| crystal | symmetry | theory | bulk modulus [GPa] |
|---|---|---|---|
| Cu2HgGeS2Te2 | Fmm2 | PET-MAD-S 1.6 (machine-learned potential) | 57 |
| La2MgSr | Pmm2 | PBEsol | 23 |
| AsGaInN | Pmc21 | PBEsol | 96 |
| C2N2Nb3Zr | P3m1 | SevenNet-0 (machine-learned potential) | 243 |